Calculated properties

sX-LDA predicts that the neutral point defect As_{Ga} (site 2 of 2) in As1 Ga2 N1 (space group Pmc21) (32 atoms/cell) has an average DOS within approximately ±0.4 eV of the Fermi level of 0.017 states/eV per atom.